Computed values

PBEsol run on trigonal BaSi2 (P-3m1), -3% biaxial strain in the (0001) plane finished: calculated band gap = 0.00 eV; vs measured: unstrained BaSi2 (orthorhombic, BaSi2 type, Pnma): band gap 1.3 eV (300 K, indirect; one of two listed values)
optB86b-vdW run on Ge2SiN4 (Cc) finished: mean electron effective mass = 0.30 m_e
PBE run on Hf5Nb3N8 (P2/m), -1% uniaxial strain along [100] finished: lattice constant a = 6.363 Å, lattice constant b = 4.489 Å, lattice constant c = 7.088 Å, density = 11.76 g/cm³, mean distance to the nearest neighbour = 2.211 Å, shortest distance from N to its first shell of neighbours = 2.181 Å
PBE run on LaFe2SbO6 (R32) (remark: not the ground state) finished: density = 6.705 g/cm³, mean distance to the nearest neighbour = 2.049 Å, lattice constant a = 5.519 Å, lattice constant c = 13.19 Å, mean distance from the Fe site to its 6 nearest neighbours = 1.979 Å
r²SCAN run on Ta3W2C5 (R-3m), at p = 2 GPa finished: lattice constant a = 3.125 Å, lattice constant c = 38.30 Å, density = 14.93 g/cm³, mean distance to the nearest neighbour = 2.198 Å, shortest distance from Ta to its first shell of neighbours = 2.216 Å, longest distance from Ta to its first shell of neighbours = 2.227 Å
LDA run on CuIn2GeO6 (P-6m2) (remark: doubtful) finished: density of states within about 0.2 eV of the Fermi level = 0.140 states/eV per atom, spin polarisation near the Fermi level = 23.46 %
HSE06@PBE run on Sr2ZrHfO6 (I4/m) finished: calculated band gap = 5.78 eV
GFN1-xTB (tight binding) run on Ge3Si7 (R3m), at p = 1.5 GPa finished: volume = 22.2 Å³/atom